Computed values

HSE run on Ba4SiGeO8 (Pmn21) (remark: doubtful: the cell and its end members may not have kept one structure) finished: enthalpy of mixing ΔH_mix from the Pnma end members Ba2SiO4 and Ba2GeO4 = 3.413 meV atom⁻¹